First-principles data

D022 TaPd3 in No. 139, As_Ta center, 1 in 9; r²SCAN+SOC; mean density of states in a window of roughly ±0.4 eV centred on EF 0.384 states/eV per atom
MgYAgCu in No. 216, neutral V_Ag center, 32-atom cell; DFT-PBEsol; mean density of states in a window of roughly ±0.4 eV centred on EF 0.665 states/eV per atom
IrCo2Al3 in No. 123, In_Ir center, 1 in 4; DFT-r2SCAN; mean density of states in a window of roughly ±0.4 eV centred on EF 0.299 states/eV per atom; spin polarisation near the Fermi level 28.12 %; highest spin moment of any atom 0.798 μB
Sr6Mg2N in No. 225, neutral Sr_i center, 36-atom cell; OFR2; mean density of states in a window of roughly ±0.4 eV centred on EF 0.913 states/eV per atom
Pd3Se4 in No. 12; SCAN+rVV10; mean density of states in a window of roughly ±0.4 eV centred on EF 0.386 states/eV per atom
NpPt3 in No. 194; DFT-r2SCAN; mean density of states in a window of roughly ±0.4 eV centred on EF 0.561 states/eV per atom; spin polarisation near the Fermi level 76.35 %; highest spin moment of any atom 3.111 μB
Ca2CuZn4Ge3 in C222, Ga substituting for Ge (4-fold site), 1 in 9; DFT (LDA); mean density of states in a window of roughly ±0.4 eV centred on EF 0.281 states/eV per atom
GdIrIn in No. 157, Pt_Ir center (next to 6 Gd and 3 In), 1 in 9; DFT-HSE06; mean density of states in a window of roughly ±0.4 eV centred on EF 0.529 states/eV per atom; spin polarisation near the Fermi level 11.02 %; total magnetization of the cell 64.77 μB; highest spin moment of any atom 7.132 μB